Task: estimate the PBEsol on r2SCAN geometries result for dissolved Cr in PtAl2 (Fm-3m) (rich limits set by the pure elements or spontaneous vacancies, ignoring other compounds) (remark: the same calculation in r2SCAN missed its lab check).
Answer: Q (V_Al mechanism, equilibrium, Pt-rich, from the most stable site) 2.15 eV and activation energy for Al-vacancy-mediated diffusion at equilibrium under Al-rich conditions, referenced to the most stable site 3.77 eV